Task: estimate the DFT-r2SCAN result for the Tc_Zr defect in baddeleyite (zirconium oxide) (spin-polarized, total moment 1 μB at charge state -2 and 2 μB at charge state -3) (remark: the spin is unsure; a lower electronic state was found; one charge is never the lowest (negative U); one vibration describes it poorly; one charge would lose its carrier to a band; from an extrapolated curve; such barriers missed their lab check, and real ones can be far lower).
Answer: Marcus barrier for conduction-band electron capture by the -2 charge state 0.51 eV

Q: What does r²SCAN+rVV10 give for the Ag(001)/P4mm-PbTiO3(001)/Ag(001) junction in short circuit (tFE = 16 cation layers, TiO2 bottom termination, PbO top termination, fcc Ag strained to the FE lattice, sharp interfaces, single domain, P↑ (spontaneously flipped from P↓)) (remark: not checked against measurements; the electrode is strained by up to 5.0%; a band edge is near the Fermi level in r2SCAN+rVV10, so carriers may spill into the film)?
A: The zero-field out-of-plane polarisation of the structure at the centre of the film is 74.7 μC/cm2.

Q: What does ωB97M-V/SMD//B3LYP-D4 give for the aqueous oxidation of the Si-B bond of SiH2(OH)-BH3⁻ (a cluster model of boron-doped silicon) by ClO⁻ (extra explicit H2O: 3, etchant: 1 mol/L, mechanism: one-step oxidation) (remark: this method missed its lab check; continuum solvation is poor at so high a charge)?
A: The Gibbs free energy of the reactant complex relative to the separated reactants at 25 °C is 31.1 kJ mol⁻¹, the Gibbs energy of the transition state relative to the separated reactants (Si-O forms, B-O forms, Si-B breaks and O-Cl breaks, 25 °C) is 82.5 kJ/mol and the product-complex free energy at 25 °C, referenced to the free reactants is -443.9 kJ mol⁻¹.

Q: What does DFT-r2SCAN give for an O atom (bonded to 3 In and 1 Ga at 1.91 to 2.20 Å) in amorphous In-Ga-Zn-O (In:Ga:Zn = 3:2:1) (sample 5, generated by quenching, no defect introduced) (remark: such values missed their lab check; a learned potential made the glass)?
A: The C_Q (e²qQ/h) of ¹⁷O is -2.48 MHz and the quadrupole asymmetry parameter η is 0.56.

Q: What does DFT-HSE06 give for the Ga_P defect in cubic gallium monophosphide (charge q = 0, electron spin 1, symmetry ≈ C_3v) (remark: the ground state is unsure)?
A: The sum of Ga atomic spin populations is 1.32 electrons and the sum of P atomic spin populations is 0.68 electrons.

Q: What does DFT-HSE06 give for interstitial Zn in HfZrO4 (Cmmm) (remark: a lower state may be missing; a less sure level; a charge may not be stable; the host's gap may be too narrow; this method missed its lab check)?
A: The Ec − ε(2+/+) is 0.27 eV and the Ec − ε(+/0) is 0.23 eV.

Q: What does DFT-r2SCAN give for interstitial H near the interface of Al2O3 on cation-terminated In0.5Ga0.5As(001) (7.3 Å into the In0.5Ga0.5As from interface 1, the upper cation-terminated (001) face of In0.5Ga0.5As against Al2O3, bonded to 1 As at charge +1, bonded to 1 Ga at charge -1) (remark: one site in one model; shallow levels aren't counted)?
A: The charge state with the lowest formation energy at every Fermi level in the In0.5Ga0.5As gap is 1 e.

Task: estimate the HSE06//r²SCAN+rVV10 result for the clean GaAs(110) surface after uptake of 4.4 Br atoms/nm² (cell area 1.35 nm²) (remark: a rebuilt layer, which a real surface needn't reach; r2SCAN+rVV10 missed its lab check on level shifts).
Answer: change in the vacuum level from the unmodified surface, with potentials aligned deep in the slab 0.82 eV

Task: estimate the harmonic transition-state theory on optB88-vdW//rev-vdW-DF2 result for the surface reaction Si2H6(a) → 2 SiH3(a) on Si-terminated NiSi2 (111) precovered with 15.6 Si per square nanometre (A = 1.15 nm²) (remark: the same calculation in rev-vdW-DF2 missed its lab check on clean surfaces' barriers).
Answer: log10 of the forward rate coefficient in s⁻¹ at 200 °C -0.9, log10 of the forward rate coefficient in s⁻¹ at 300 °C 1.2, log10 of the forward rate coefficient in s⁻¹ at 400 °C 2.8 and log10 of the reactive uptake coefficient per gas-surface collision at T = 300 °C -10.6

Task: estimate the harmonic transition-state theory on RPBE//rev-vdW-DF2 result for the reaction Al(C2H5)Cl* → AlCl* + C2H5* on Al/Cu-terminated θ-CuAl2(101).
Answer: log10 of the forward rate coefficient in s⁻¹ at 200 °C 3.2, log10 of the forward rate coefficient in s⁻¹ at 300 °C 4.8, log10 of the forward rate coefficient in s⁻¹ at 400 °C 6.0 and 300 °C reverse rate constant per site at unit coverages, log10(k/s⁻¹) 4.3

Q: What does RPBE ΔSCF on r²SCAN+rVV10 geometries give for an O atom (in ClMoO2; bonded to Mo; accepting 2 H bonds from N; one of 2 alike) of the adsorbed product of the step N-H* + MoO2Cl2 → N-MoO2Cl* + HCl on θ-TaN(0001), with a full layer of NH in the places of the next N (adsorbed at an areal density of 1.12/nm²) (remark: not checked against measurements; an idealized termination; the program warned about the relaxation's electronic state; the slab is probably too thin, so it may be 0.4 eV off; the product may have lower forms)?
A: The BE(O 1s) + Φ(adsorbate-free surface) − BE(O 1s, O bonded to Mo in MoO2Cl2 gas) is -5.64 eV.

Q: What does HSE06 on r²SCAN geometries give for an O atom (bonded to 2 In, 1 Ga and 1 Zn at 1.88 to 2.23 Å) in amorphous In-Ga-Zn oxide (In:Ga:Zn = 2:3:1) (defect-free, quenched sample 5) (remark: such values missed their lab check; a learned potential made the glass)?
A: The C_Q (e²qQ/h) of ¹⁷O is 4.71 MHz.